With PBEsol, we obtain for the (0001) facet of rhombohedral MgNiO3 [#148] (t_film = 18.0 Å) a computed band gap of 0.68 eV.

Calculations on the (010) surface of Sc6GeSe2S3 [C2/m] (5.6 Å film) with PBEsol yield a D(E) averaged from about 0.2 eV below to about 0.2 eV above E_F of 0.428 states/eV per atom.

Calculations on monoclinic Rb2TeBr3ClI2 [#8] with AM05 (remark: doubtful: it includes the strain energy of another functional's geometry) yield an alloy formation enthalpy from the I4/m parent compounds Rb2TeBr4I2 and Rb2TeCl4I2 of 1.067 meV atom⁻¹.

With PET-OMat-S (machine-learned potential), we obtain for the (001) facet of orthorhombic Ca3RhCu [#59] (t_film = 12.9 Å) a surface energy of 0.52 J m-2.